DFT results

| Compound | Symmetry | experiment | Theory | Result |
|---|---|---|---|---|
| Lu$_{4}$IrAuAg$_{2}$ | R-3m | - | PBEsol | lattice constant a 4.859 Å; lattice constant c 23.76 Å; density 13.38 g/cm³; mean distance to the nearest neighbour 2.915 Å; shortest distance from Ag to its first shell of neighbours 2.928 Å; longest distance from Ag to its first shell of neighbours 3.460 Å |
| rock-salt KBr | Fm-3m | band gap = 7.4 eV (rock salt, mostly low-temperature values) | GW (G0W0@PBE) | calculated smallest direct gap 7.167 eV |